Computed values

## Ti3AlC(001)/a-HfO2/Ti3AlC(001) MIM structure, mean line of the regular Al atoms inside the electrode in a stack
r2SCAN ΔSCF results
remark: one small model of the interface
Al 2p core-electron binding energy (CEBE) from the Fermi level, with one-line calibration to experiment: 72.15 eV

## a-Al2O3 between two Mo(110) contacts (6.2 extra O/nm²), Al atom (bonded to 4 O at 1.77 to 1.79 Å; 3.2 Å into the amorphous Al2O3 from the electrode's outer plane) in a stack
PBEsol ΔSCF on r2SCAN geometries results
remark: atoms' shifts narrowly missed their lab check; one small model of the interface; the stack has a lower, rebuilt form; the oxide's binding energies are probably too high
Al 2p core-electron binding energy (CEBE) from the Fermi level, with one-line calibration to experiment: 75.50 eV

## Pt(111)/a-Al2O3/Pt(111), Al atom (bonded to 5 O at 1.81 to 2.02 Å; 3.9 Å into the amorphous Al2O3 from the electrode's outer plane) in a stack
r2SCAN ΔSCF results
remark: atoms' shifts narrowly missed their lab check; one small model of the interface; the oxide's binding energies are probably too high
Al 2p core-electron binding energy (CEBE) from the Fermi level, with one-line calibration to experiment: 74.19 eV

## TiN(001)/a-Al2O3/TiN(001) MIM structure, Al atom (bonded to 3 O at 1.75 to 1.82 Å and 1 N at 1.89 Å; 2.1 Å into the amorphous Al2O3 from the electrode's outer plane) in a stack
LAK ΔSCF on r2SCAN geometries results
remark: atoms' shifts narrowly missed their lab check; one small model of the interface; the stack has a lower, rebuilt form; the oxide's binding energies are probably too high
Al 2p core-electron binding energy (CEBE) from the Fermi level, with one-line calibration to experiment: 75.17 eV

## Ru(0001)/a-Al2O3/Ru(0001), Al atom (bonded to 3 O at 1.77 to 1.85 Å and 2 Ru at 2.52 to 2.92 Å; 2.3 Å into the amorphous Al2O3 from the electrode's outer plane) in a stack
r2SCAN ΔSCF results
remark: atoms' shifts narrowly missed their lab check; one small model of the interface; the stack has a lower, rebuilt form; the oxide's binding energies are probably too high
Al 2p core-electron binding energy (CEBE) from the Fermi level, with one-line calibration to experiment: 73.73 eV

## monoclinic HfO2(010) between TiN(001) electrodes with 3.7 more O per nm², added Al atom (bonded to 5 O at 1.84 to 1.98 Å; 2.4 Å into the monoclinic HfO2(010) from the electrode's outer plane) at Al on N's site (2.4 Å into the monoclinic HfO2(010) from the electrode's outer plane) in a stack
r2SCAN ΔSCF results
remark: atoms' shifts narrowly missed their lab check; one small model of the interface; includes a wider rearrangement of the stack; atoms move off their sites; the oxide's binding energies are probably too high
Al 2p core-electron binding energy (CEBE) from the Fermi level, with one-line calibration to experiment: 75.28 eV

## W(110)/a-Al2O3/W(110), Al atom (bonded to 3 O at 1.81 to 2.02 Å and 1 W at 2.69 Å; 2.6 Å into the amorphous Al2O3 from the electrode's outer plane) in a stack
r2SCAN ΔSCF results
remark: atoms' shifts narrowly missed their lab check; one small model of the interface; the stack has a lower, rebuilt form; the oxide's binding energies are probably too high
Al 2p core-electron binding energy (CEBE) from the Fermi level, with one-line calibration to experiment: 73.86 eV

## a-Al2O3/1L-WSe2 heterostructure, mean line of the regular Al atoms inside the amorphous Al2O3 in a stack
HSE06 ΔSCF on HSE06+D3(BJ) geometries results
remark: one small model of the interface
core-level Al 2p binding energy (from the valence band maximum of monolayer WSe2, calibrated to one measured line): 74.29 eV